Computed values

| crystal | space group | theory | remark | magnetic moment [μB per atom] |
|---|---|---|---|---|
| KAu2Al2 | I4/mmm | DFT-PBE | - | 0.00 |
| CdO5SbTl3 | P1, no. 1 | r2SCAN+rVV10 | - | 0.00 |
| C4NVW4 | Pmm2, no. 25 | DFT-r2SCAN | - | 0.00 |
| FeV2S6 (iron vanadium sulfide) | C2/m, no. 12 | DFT-r2SCAN | - | 0.00 |
| RbMnH3 (rubidium manganese hydride) | P63/mmc, no. 194 | r2SCAN+rVV10 | - | 0.00 |
| AlCl7NaP | R3, no. 146 | DFT-PBE | - | 0.00 |
| K2FeCl6 | Fm-3m | DFT-PBE | - | 0.44 |
| NaLaNi2O6 (sodium lanthanum nickel oxide) | P3m1, no. 156 | DFT-r2SCAN | - | 0.00 |
| HgNi3O6 (mercury nickel oxide) | C2/m, no. 12 | DFT-r2SCAN | the magnetic order is undecided | 0.00 |
| 1T-TaSe2 | P-3m1 | rev-vdW-DF2 | - | 0.00 |
| Mn(OH)3·H2O | Pc, no. 7 | r2SCAN+rVV10 | - | 0.00 |
| NiTiN (nickel titanium nitride) | P4/nmm, no. 129 | DFT-r2SCAN | - | 0.00 |
| intermetallic Ho5In3 | I4/mcm, no. 140 | DFT-PBEsol | 4f moments left out | 0.00 |
| sodium lutetium sulfide | I41/amd, no. 141 | DFT-r2SCAN | - | 0.00 |
| intermetallic LiZr2Ni2 | P4/mbm, no. 127 | DFT-r2SCAN | - | 0.00 |
| CsF6GeRb | P312, no. 149 | DFT-HSE06 | - | 0.00 |